compound, system, theory, remark, shortest Hf–O bond length [Å], distance from Hf to its farthest bonded O neighbor [Å], shortest Hf–F bond length [Å], distance from Hf to its farthest bonded F neighbor [Å], surface–adsorbate Hf–P bond length [Å]
"fluorinated monoclinic HfO2(-111), with 18.3 F per nm²", "surface Hf atom (bonded to 3 O and 4 F, and to P of the adsorbate; 2.1 Å below the adsorbate-free surface's top heavy atom) beside intact adsorbed PH3, coverage 0.76 per nm²", r²SCAN+rVV10, "the surface is metastable, as it has a lower form; a bond of the surface opens", 1.96, 2.27, 2.04, 2.38, 2.94